Simulation summary

HgZn₂SSe₂ (Cm)
functional: r2SCAN meta-GGA
lowest ω_opt(Γ) (< 0 if imaginary): 33.64 cm⁻¹
average lattice thermal conductivity at 300 K: 2.455 W/m-K
lattice thermal conductivity (κ_xx + κ_yy + κ_zz)/3 at 300 K with one isotope per element: 2.480 W/m-K

hcp In (P6₃/mmc), initial space group Cmcm
functional: r2SCAN meta-GGA
volumetric mass density: 7.176 g cm⁻³
average distance from each atom to its closest neighbor: 3.306 Å
lattice constant a: 3.395 Å
lattice constant c: 5.324 Å
min. NN distance for In: 3.306 Å
experiment: In (face-centred tetragonal, I4/mmm): density 7.31 g/cm³ (293 K)

KRbSrCd2S4 (Cm)
functional: PET-OMat-S+D3(BJ) (machine-learned potential)
arithmetic mean of the Voigt and Reuss shear moduli: 14.49 GPa
modulus of elasticity (Hill average): 36.95 GPa
ω_max(Γ) of the simulation cell: 297.4 cm⁻¹
ΔH_mix relative to Rb₂SrCd₂S₄ (C2/m) and K₂SrCd₂S₄ (C2/m): 1.361 meV atom⁻¹
VRH Poisson's ratio: 0.275
v_L (polycrystal): 3.507 km s⁻¹

RbGaAsH (P3m1)
functional: PET-OMat-S (machine-learned potential)
bulk modulus: 30 GPa